{"formula": "η-Sn4Au", "sg": "Ccce, No. 68", "case": "+1.5% uniaxial strain along [100]", "xc": "HSE06", "remark": "doubtful", "E_strain [meV per atom]": 0.834}